Calculated properties

1. Ir4Mg8Sr (space group I4/mmm, no. 139), point defect Mg_Ir^0, 52-atom cell: SCAN+rVV10 near-Fermi-level density of states (DOS, window half-width ≈ 0.4 eV) 0.573 states/eV per atom
2. PdAg2F4 (space group P2_1/c, no. 14): DFT (LDA) electron band mass 1.50 m_e
3. Sc4Rh2CoPd (space group R-3m): DFT-r2SCAN mean atomic volume 16 Å3/atom
4. TiHf4SSe9, point defect Ti_Hf^0 (site 2 of 4) in a sheet, 30-atom cell: DFT-HSE06 computed maximum gap around the Fermi energy 1.110 eV, computed highest occupied to lowest unoccupied eigenvalue gap 1.110 eV
5. Mn2Rh6B (space group Fm-3m), (111) surface, 13.4 Å film: DFT-PBEsol workfunction 5.1 eV
6. BPSe4(100) surface (space group I-4, no. 82), 8.4 Å film: DFT-r2SCAN mean nearest-neighbour distance 2.063 angstrom, slab thickness between the outermost nuclei 8.624 angstrom, separation of the closest pair of atoms 1.992 angstrom
7. AuPd3YB (space group P6/mmm, no. 191), point defect Hf_Y (18-fold site), 1 in 6: DFT-HSE06 near-Fermi-level density of states (DOS, window half-width ≈ 0.4 eV) 0.331 states/eV per atom
8. Y2Pd4Sn (space group R-3m), (10-11) surface, 7.7 Å film: TM (remark: doubtful: it includes the strain energy of another functional's geometry) specific surface energy 1.5 J/m2
9. Cu4YAs2 (space group P4_2/mnm, no. 136): PET-OMAD-S (machine-learned potential) second-order elastic constant C44 33.71 GPa, polycrystalline Poisson's ratio ν (Hill average) 0.330, aggregate compressional wave velocity V_P 4.650 km/s, transverse elastic wave velocity in the polycrystal 2.341 km/s, elastic Debye temperature θ_D 317.2 K
10. BiLa3O7 (space group Cmcm, no. 63), point defect Ca_La (7-fold site), 1 in 12: r2SCAN+D3(BJ) (remark: doubtful: it includes the strain energy of another functional's geometry) substitutional energy 3.7 eV
11. RuTiSi(010) surface (space group Pnma, no. 62), 5.9 Å film: DFT-r2SCAN near-Fermi-level density of states (DOS, window half-width ≈ 0.2 eV) 0.682 states/eV per atom
12. CrTiHfN3 (space group P3m1), neutral Cr vacancy, 24-atom cell, from the pure elements: DFT-r2SCAN (remark: not the ground state) formation energy 1.1 eV
13. HfZrCl8 (space group P2): rev-vdW-DF2 E_mix (ref. ZrCl4 and HfCl4, both P2/c) -0.113 meV per atom
14. Y8P4Se3 (space group C2/m), neutral P vacancy (site 2 of 3), 30-atom cell, from the pure elements: MACE-MPA-0 (machine-learned potential) formation energy 4.0 eV
15. In4P2AsSb (space group Pmm2, no. 25): DFT-r2SCAN computed highest occupied to lowest unoccupied eigenvalue gap 0.065 eV
16. AgInTe2 (silver indium telluride) (space group P2_1, no. 4): DFT-PBEsol E_f -0.2 eV per atom; vs expt.: AgInTe2 (I-42d): formation enthalpy -123 kJ/mol
17. NiSc, (110) thin film, about 9 Å thick, with Pd for the outermost Ni: DFT-r2SCAN workfunction 3.7 eV
18. Bi4Ge3O12 (bismuth germanate) (space group I-43d, no. 220), point defect Si_Bi, 1 in 8: r2SCAN+D3(BJ)-ATM total spin moment per cell 1 μ_B, maximum site-projected spin moment 0.167 μ_B
19. Ti2Sr2AsSbOF2 (space group I4mm, no. 107): SevenNet-0 (machine-learned potential) E_f -2.3 eV per atom
20. InCdPSe(11-20) surface (space group R3m, no. 160), 6.3 Å film: r2SCAN+D4 ionisation energy 5.6 eV
21. Al9PdAg5Ca6 (space group P1, no. 1), far pair: DFT-PBEsol near-Fermi-level density of states (DOS, window half-width ≈ 0.4 eV) 0.475 states/eV per atom, pair interaction energy E_int (negative values indicate attraction) -0.029 eV
22. Bi3Mg4 (space group I-43d, no. 220), point defect V_Mg^0, 28-atom cell: MGGAC near-Fermi-level density of states (DOS, window half-width ≈ 0.4 eV) 0.555 states/eV per atom
23. In2S2Se (space group Cm, no. 8): DFT-HSE06 unit-cell edge length a 14.86 angstrom, unit cell dimension b 14.87 angstrom, lattice parameter c 13.68 angstrom
24. Cu4RhNb (space group F-43m, no. 216), point defect Fe_Rh, 1 in 4: MACE-MPA-0 (machine-learned potential) substitutional energy 1.4 eV